DFT results

r²SCAN+rVV10//rev-vdW-DF2 run on CH3C(C)CH2 on Ru(10-11) (remark: the same calculation in rev-vdW-DF2 missed its lab check) finished: formation energy (against CH4(g) and H2(g)) = 2.45 eV
RPBE//rev-vdW-DF2 run on CCCHCHCCHO on Mo(111) (remark: the same calculation in rev-vdW-DF2 missed its lab check) finished: formation energy (against CH4(g), H2O(g) and H2(g)) = 6.92 eV